Calculated properties

We ran DFT-PBEsol on Al5AsSb4 (#82) (at a pressure of 0.5 GPa) and found that its lowest optical phonon at the zone centre (negative if imaginary) is 78.37 cm⁻¹, its mean lattice thermal conductivity at 300 K is 27.67 W/(m K), its lattice thermal conductivity across the c axis at 300 K is 27.94 W/(m K), its lattice thermal conductivity along the c axis at 300 K is 27.14 W/(m K) and its mean lattice thermal conductivity at 300 K with a single isotope of each element is 28.07 W/(m K).
When scheelite-type CaMoO4 (#88) (under uniaxial strain of +1% in the [001] direction) is calculated with DFT (r2SCAN), the lowest optical phonon at the zone centre (negative if imaginary) is 110.6 cm⁻¹, the mean electronic relative permittivity is 3.728, the long-wavelength refractive index (mean over directions) is 1.931 and the birefringence (extraordinary less ordinary index) is 0.004. Experiment gives unstrained CaMoO4 (powellite, I41/a) a size of the birefringence of 0.011 (at 589 nm). Experiment gives unstrained CaMoO4 (powellite, tetragonal, I41/a) a refractive index of 1.974 (at 589 nm).